crystal; system; theory; remark; ⁶⁹Ga principal hyperfine coupling constant (smallest in magnitude) [MHz]; middle principal value of A(⁶⁹Ga) by magnitude [MHz]; ⁶⁹Ga A-tensor eigenvalue of largest magnitude [MHz]
GaN; F interstitial paired with Ge substituting for Ga, charge +1, spin 1/2, about C1 symmetry, nucleus: Ga with 4 N at 1.94 to 2.00 Å, 1.94 Å from the atom with the most spin; hybrid DFT (HSE06); "this charge is never the stable one; the isotropic part lacks core polarization"; -73.8; -75.4; -80.1
monoclinic Ga2O3; Si substituting for Ga paired with C substituting for O, charge 0, spin 1/2, on the Ga site with 4 O at a mean 1.84 Å and the O site with 3 Ga at a mean 1.87 Å, about C1 symmetry, nucleus: Ga with 3 O at 1.86 to 1.91 Å and 1 C at 1.89 Å, 1.89 Å from the atom with the most spin; hybrid DFT (HSE06); the isotropic part lacks core polarization; -167; -182; -185